Simulation summary

aqueous-phase [Ir(NH2OH)(H2O)5]3+, octahedral, singlet, ligand bound by 1 amine N, protonated at O on N; ligand, in any protonation state: hydroxylamine
functional: ωB97M-V/SMD//B3LYP-D4 with 12 explicit outer waters
total IAO charge on the outer water molecules: 0.93 e

aqueous [TaO(C3H2O4)(OH)2(H2O)]⁻, octahedral, singlet, ligand bound by 2 carboxyl O; ligand, in any protonation state: malonate
functional: ωB97M-V/SMD//B3LYP-D4 with 12 explicit outer waters
total IAO charge on the outer water molecules: -0.20 e

aqueous [YF2(H2O)6]⁺, dodecahedral, singlet
functional: ωB97M-V/SMD//B3LYP-D4 with 12 explicit outer waters
total IAO charge on the outer water molecules: 0.31 e

[Ni(C6H5O2)(H2O)4]⁺(aq), octahedral, triplet, ligand bound by 1 phenolic O and 1 phenolic OH, protonated at coordinated phenolic O; ligand, in any protonation state: catecholate
functional: ωB97M-V/SMD//B3LYP-D4 with 12 explicit outer waters
total IAO charge on the outer water molecules: 0.29 e

aqueous [Cd(NH2OH)(H2O)5]²⁺, octahedral, singlet, ligand bound by 1 amine N, protonated at O on N; ligand, in any protonation state: hydroxylamine
functional: ωB97M-V/SMD//B3LYP-D4 with 12 explicit outer waters
total IAO charge on the outer water molecules: 0.50 e

[CdF(H2O)5]⁺(aq), octahedral, singlet
functional: ωB97M-V/SMD//B3LYP-D4 with 12 explicit outer waters
total IAO charge on the outer water molecules: 0.29 e

[Ru(HO2)(OH)(H2O)4]⁺(aq), octahedral, doublet, ligand bound by 1 O, protonated at O; ligand, in any protonation state: peroxide
functional: ωB97M-V/SMD//B3LYP-D4 with 12 explicit outer waters
total IAO charge on the outer water molecules: 0.32 e

[MoOF5(OH)]3− in water, pentagonal bipyramidal, doublet
functional: ωB97M-V/SMD//B3LYP-D4 with 12 explicit outer waters
total IAO charge on the outer water molecules: -0.75 e

[Ru(C3H4N2)(H2O)5]2+ in water, octahedral, singlet, ligand bound by 1 ring N, protonated at ring N; ligand, in any protonation state: pyrazole
functional: ωB97M-V/SMD//B3LYP-D4 with 12 explicit outer waters
total IAO charge on the outer water molecules: 0.52 e

[TaF4(OH)(H2O)](aq), octahedral, singlet
functional: ωB97M-V/SMD//B3LYP-D4 with 12 explicit outer waters
total IAO charge on the outer water molecules: 0.30 e

[SnCl4]²⁻ dianion in the aqueous phase, seesaw, singlet
functional: ωB97M-V/SMD//B3LYP-D4 with 12 explicit outer waters
remark: a species may have a lower form
total IAO charge on the outer water molecules: -0.47 e

[TiO(CHO2)(OH)(H2O)3](aq), octahedral, singlet, ligand bound by 1 carboxyl O; ligand, in any protonation state: formate
functional: ωB97M-V/SMD//B3LYP-D4 with 12 explicit outer waters
total IAO charge on the outer water molecules: 0.11 e

[Sc(C2O4)(H2O)5]⁺(aq), capped trigonal prismatic, singlet, ligand bound by 2 carboxyl O; ligand, in any protonation state: oxalate
functional: ωB97M-V/SMD//B3LYP-D4 with 12 explicit outer waters
total IAO charge on the outer water molecules: 0.50 e

[Co(C3H4N2)2(H2O)4]2+ in water, octahedral, quartet, ligand bound by 2 ring N, protonated at ring N ×2; ligand, in any protonation state: imidazole
functional: ωB97M-V/SMD//B3LYP-D4 with 12 explicit outer waters
total IAO charge on the outer water molecules: 0.41 e

[CeF6]3− in water, octahedral, doublet
functional: ωB97M-V/SMD//B3LYP-D4 with 12 explicit outer waters
total IAO charge on the outer water molecules: -0.81 e

[MoO2(PO4)(OH)(H2O)]²⁻ dianion in the aqueous phase, octahedral, singlet, ligand bound by 2 phosphoryl O; ligand, in any protonation state: phosphate
functional: ωB97M-V/SMD//B3LYP-D4 with 12 explicit outer waters
total IAO charge on the outer water molecules: -0.45 e